Calculated properties

With GGA-PBE, we obtain for SrAl$_{2}$HfO$_{6}$ (space group Imm2, #44) an enthalpy of formation of -3.06 eV atom⁻¹.

Calculations on SbTaC$_{2}$ (space group P3m1, #156) with SevenNet-0 (machine-learned potential) (remark: doubtful: it includes the strain energy of another functional's geometry) yield an enthalpy of formation of 0.53 eV atom⁻¹.